Simulation summary

Cd3GaSb3 (P42/ncm, #138)
functional: r²SCAN+rVV10
E_form: 0.02 eV per atom